Computed values

When orthorhombic K2TeS2 (#36) (at the lattice parameters of Rb2TeS2) is calculated with DFT (PBEsol), the lowest optical phonon at the zone centre (negative if imaginary) is 49.33 cm⁻¹.

When rhombohedral IrEuGe2 (#166) is calculated with HSE12s (remark: doubtful: it relaxed to a cell whose proportions differ from the given one's by over 8%), the lowest optical phonon at the zone centre (negative if imaginary) is -56.45 cm⁻¹.